Calculated properties

compound  space group  system  functional  remark  result
ordered Ta<sub>0.5</sub>Nb<sub>0.5</sub>N  Pmm2, no. 25  carbon-on-nitrogen substitution (CN) (next to 4 Nb and 2 Ta), C doping level: 6.25%  SCAN  doubtful  electronic DOS in a window of about ±0.4 eV centered on the Fermi energy 0.159 states/eV per atom
MgGeNSb  P3m1, no. 156  neutral native germanium interstitial (Ge<sub>i</sub>), 36 atoms/cell  DFT-PBEsol  -  electronic DOS in a window of about ±0.4 eV centered on the Fermi energy 0.144 states/eV per atom
LaCrGe<sub>3</sub>  P6<sub>3</sub>/mmc, no. 194  strontium-on-lanthanum substitution (SrLa), Sr doping level: 25%  DFT (r2SCAN)  -  electronic DOS in a window of about ±0.4 eV centered on the Fermi energy 0.304 states/eV per atom; spin polarisation of the electronic states near the Fermi level 15.01 %; total spin magnetic moment of the cell 7.263 μ_B; largest atomic spin magnetic moment 2.432 μ_B
CoNiSi<sub>4</sub>  R-3m, no. 166  neutral nickel-on-cobalt antisite (NiCo), 24 atoms/cell  DFT-PBEsol  -  electronic DOS in a window of about ±0.4 eV centered on the Fermi energy 0.174 states/eV per atom
WSnS4  Pmma  -  DFT (r2SCAN)  -  electronic DOS in a window of about ±0.4 eV centered on the Fermi energy 0.288 states/eV per atom
Fe<sub>7</sub>Co  Im-3m, no. 229  -  DFT-PBEsol  -  electronic DOS in a window of about ±0.4 eV centered on the Fermi energy 0.759 states/eV per atom; spin polarisation of the electronic states near the Fermi level 9.76 %; largest atomic spin magnetic moment 2.461 μ_B
Ta<sub>2</sub>NbC<sub>3</sub>  P-3m1, no. 164  -  DFT-PBEsol  -  electronic DOS in a window of about ±0.4 eV centered on the Fermi energy 0.320 states/eV per atom
Si2CGe  P-4m2  -  DFT-PBE  -  electronic DOS in a window of about ±0.4 eV centered on the Fermi energy 0.202 states/eV per atom